{"formula": "perovskite strontium hafnium sulfide(1 0 0) surface", "sg": "Pnma", "case": "3.5-Å-thick slab", "xc": "HISS+SOC", "electron affinity χ [eV]": 4.07}
{"formula": "In4Ga2PAs5", "sg": "Pm", "case": "neutral In-on-Ga antisite (site 1 of 2), 24-atom cell, from the pure elements", "xc": "GGA-PBEsol", "formation energy E_f [eV]": 0.24}
{"formula": "BaYCo₄P₄(1 0 1) surface", "sg": "P4/mmm", "case": "3.5-Å-thick slab", "xc": "HSE", "remark": "doubtful", "total magnetic moment per atom [Bohr magnetons per atom]": 0.50}
{"formula": "Zr₂TiN(112̄0) surface", "sg": "P6₃/mmc", "case": "7.9-Å-thick slab", "xc": "r²SCAN", "surface energy per unit area [J/m²]": 2.01}
{"formula": "Y₂PtTe", "sg": "R3m", "xc": "LDA", "remark": "doubtful: it includes the strain energy of another functional's geometry", "formation enthalpy [eV/atom]": -1.26}
{"formula": "FeNi3S4", "sg": "P-43m", "case": "neutral Fe vacancy, 32-atom cell", "xc": "r²SCAN", "remark": "doubtful", "average DOS within approximately ±0.4 eV of the Fermi level [states/eV per atom]": 0.610, "spin polarization ratio near the Fermi energy [%]": 43.46, "total spin magnetic moment of the cell [Bohr magnetons]": 4.011, "maximum local spin moment [Bohr magnetons]": 2.334}
{"formula": "Zr₄Ni₃PdBi₄", "sg": "Fmm2", "xc": "rev-vdW-DF2", "remark": "doubtful: the cell and its end members may not have kept one structure", "excess enthalpy over a mechanical mixture of Pmma ZrNiBi and Pmma ZrPdBi [meV/atom]": 13.54}
{"formula": "Ir₂Rh₉Co", "sg": "P4/mmm", "case": "neutral B interstitial, simulation box of 48 atoms", "xc": "r²SCAN", "remark": "not the ground state; doubtful: two programs disagree under PBEsol", "total spin magnetic moment of the cell [Bohr magnetons]": 12.19}
{"formula": "V₄Cr₅(1 1 0) surface", "sg": "I4/mmm", "case": "12.2-Å-thick slab", "xc": "HSEsol", "remark": "doubtful: it includes the strain energy of another functional's geometry", "surface energy per unit area [J/m²]": 3.38}
{"formula": "Sr3Zn2Sn2", "sg": "C2/m", "case": "Ca substituting for Sr (12-fold site), 1 in 15", "xc": "r2SCAN+rVV10", "substitutional energy [eV]": 0.19}
{"formula": "Rb₂Ag₄S₃", "sg": "C2/m", "case": "Se substitutional on S (site 2 of 3), 1/12 substitution", "xc": "HSE", "substitutional energy [eV]": -0.13}
{"formula": "gallium(III) phosphide(0001) surface", "sg": "R3̄m", "case": "19.1-Å-thick slab", "experiment": "GaP (F-43m): work function 4.8 eV", "xc": "WC", "E_vac − EF [eV]": 4.65}
{"formula": "SrMnSi(1 0 0) surface", "sg": "P4/nmm", "case": "3.9-Å-thick slab", "xc": "GGA-PBEsol", "total magnetic moment per atom [Bohr magnetons per atom]": 0.85}
{"formula": "ScRh6As4", "sg": "P-6m2", "xc": "TPSS", "average DOS within approximately ±0.4 eV of the Fermi level [states/eV per atom]": 0.541}
{"formula": "Ga4NP2As", "sg": "Pm", "case": "Se substituting for N, 1 in 4", "xc": "GGA-PBEsol", "substitutional energy [eV]": -0.75}
{"formula": "Ba3SrCu4O6", "sg": "P1", "xc": "r²SCAN", "excess enthalpy over a mechanical mixture of C2/m Ba₂Cu₂O₃ and C2/m Sr₂Cu₂O₃ [meV/atom]": 3.509}
{"formula": "Cs₂PbSn₂Te₄", "sg": "C2/m", "case": "neutral Pb self-interstitial, vs. pure elements, 27 atoms/cell", "xc": "GGA-PBEsol", "formation energy E_f [eV]": 1.23}
{"formula": "AgTe3I", "sg": "Pmna", "case": "Bi substituting for Te (3-fold site), 1 in 24", "xc": "HSE", "calculated largest energy gap near the Fermi level [eV]": 1.222, "calculated HOMO-LUMO energy gap ΔEHL [eV]": 0.000}
{"formula": "Pb₅CdSe₆(0 1 0) surface", "sg": "C2/m", "case": "6.4-Å-thick slab", "xc": "optPBE-vdW", "remark": "doubtful: it includes the strain energy of another functional's geometry", "surface energy per unit area [J/m²]": 0.59}
{"formula": "CaPb₂O₂Cl₂", "case": "In substitutional on Pb in a sheet, 1/10 substitution", "xc": "GGA-PBEsol", "total spin magnetic moment of the cell [Bohr magnetons]": 1, "maximum local spin moment [Bohr magnetons]": 0.156}
{"formula": "A15 Cr₃Ge", "case": "Sn substitutional on Ge, 1/8 substitution", "xc": "vdW-DF2", "average DOS within approximately ±0.4 eV of the Fermi level [states/eV per atom]": 0.798}
{"formula": "SrMg₇Al₅", "sg": "Cm", "case": "neutral Mg vacancy defect (next to 5 Al, 5 Mg and 2 Sr), simulation box of 26 atoms", "xc": "GGA-PBEsol", "average DOS within approximately ±0.4 eV of the Fermi level [states/eV per atom]": 0.420}
{"formula": "AuAsO4", "sg": "C2/c", "xc": "N12", "remark": "doubtful: it relaxed to a cell whose proportions differ from the given one's by over 8%", "ΘD (elastic) [K]": 203.2}
{"formula": "WTi3O8", "sg": "Immm", "xc": "LDA", "average DOS within approximately ±0.4 eV of the Fermi level [states/eV per atom]": 0.542, "maximum local spin moment [Bohr magnetons]": 0.001}
{"formula": "RuSeTe", "sg": "P2₁3", "case": "neutral Ru-on-Te antisite, vs. pure elements, 24 atoms/cell", "xc": "MACE-MPA-0 (machine-learned potential)", "formation energy E_f [eV]": 3.44}
{"formula": "Rb₄K₂Fe₂O₅", "sg": "Cm", "xc": "GGA-PBEsol", "cell parameter a [Å]": 6.928, "b [Å]": 11.45, "unit-cell parameter c [Å]": 6.830}
{"formula": "Hf₂Pt₂Se₅Te₃", "sg": "Pm", "case": "neutral F interstitial, vs. pure elements, 24 atoms/cell", "xc": "SevenNet-l3i5 (machine-learned potential)", "remark": "doubtful: it includes the strain energy of another functional's geometry", "formation energy E_f [eV]": -2.18}
{"formula": "Zr₃TiPt₄Pd₈", "sg": "I4/mmm", "xc": "MS-B86bl", "remark": "doubtful: it includes the strain energy of another functional's geometry", "excess enthalpy over a mechanical mixture of P4/mmm ZrPtPd₂ and P4/mmm TiPtPd₂ [meV/atom]": 3.850}
{"formula": "Ga₁₃Si₂Al₅B₅As₂₅", "sg": "P1", "case": "two widely spaced dopants", "xc": "HSE", "remark": "doubtful: it includes the strain energy of another functional's geometry", "energy of the pair relative to the two isolated defects [eV]": 0.206}
{"formula": "ordered Hg₀.₆Zn₀.₄Te", "sg": "R3m", "xc": "SevenNet-0+D3(BJ) (machine-learned potential)", "polycrystalline shear modulus in the Voigt-Reuss-Hill approximation [GPa]": 8.70, "VRH Young's modulus [GPa]": 24.48, "single-crystal elastic constant C11 [GPa]": 55.78, "single-crystal elastic constant C12 [GPa]": 37.16, "single-crystal elastic constant C13 [GPa]": 35.24, "single-crystal elastic constant C33 [GPa]": 65.99}
{"formula": "MgAg₂TeSe₄", "sg": "Imma", "xc": "r²SCAN", "cell parameter a [Å]": 7.915, "b [Å]": 8.049, "unit-cell parameter c [Å]": 11.26}
{"formula": "AgAl₃In₂Se₈", "sg": "P4̄", "xc": "HSE", "calculated band gap Eg [eV]": 1.42}